| compound | symmetry | case | functional | remark | result |
|---|---|---|---|---|---|
| K2InCl5·H2O | Pnma | (100) face, terminated by 2 H, with O, Cl and 2 Cl beneath | r2SCAN | - | occupied surface-state energy relative to the VBM 0.13 eV; isotropic surface stress f (tensile positive) 0.1 N/m |
| M'-lutetium tantalate | - | interstitial H | r²SCAN with HSE06 band edges | - | (+/-) defect level above the top of the valence band 4.08 eV; (+/-) defect level below the bottom of the conduction band 1.67 eV |
| silver aluminate | Pna21 | - | r2SCAN | - | convex hull distance ΔE_hull 83 meV atom⁻¹; cohesive energy E_c 5.13 eV per atom; volumetric mass density 5.44 g cm⁻³ |
| La2AgSi2 | C2/m | (20-1) face, Si-terminated, with La beneath | r2SCAN | - | outward relaxation of surface Si atoms relative to the slab center -0.52 Å |
| SrRuO4 | I41/a | (001) face, terminated by 2 O, with SrRu beneath | r2SCAN | - | sphere-integrated magnetisation of the outermost ruthenium atoms 0.78 Bohr magnetons |
| Sc5Ag4Si6 | Immm | (001) surface, ending in Sc over 2 Ag | r2SCAN | - | surface energy 1.41 J m-2 |
| Tm(OH)2Cl | P21/m | - | r²SCAN+rVV10 | 4f levels left out | calculated E_g (monolayer) 4.99 eV |
| PdGeO4 | C2/m | Ge vacancy | r²SCAN+rVV10 with HSE06 band edges | - | FWHM at 300 K of the luminescence from hole capture by a centre of charge -1 0.35 eV |